First-principles data

## monoclinic CTi2Zr (C2/m, no. 12)
DFT (r2SCAN) results
average of the 10 shortest interatomic distances from the Zr site: 3.087 angstrom